First-principles data

[rev-vdW-DF2] N2* → 2 N* on Ru(0001): breaking N–N bond length in the transition state = 1.67 Å, magnitude of the imaginary frequency at the transition state in the rigid-slab approximation = 637 cm-1, Bader charge on the adsorbate in the transition state (net) = -1.26 e, ZPE difference between transition state and initial state = -0.10 eV
[rev-vdW-DF2] N-N bond scission in adsorbed N2 to give 2 N* on Mo(110) precovered by 23.2 B nm⁻², slab area 1.12 × 10⁻¹⁴ cm² per cell: breaking N–N bond length in the transition state = 1.76 Å, magnitude of the imaginary frequency at the transition state in the rigid-slab approximation = 315 cm-1, Bader charge on the adsorbate in the transition state (net) = -3.08 e, ZPE difference between transition state and initial state = -0.05 eV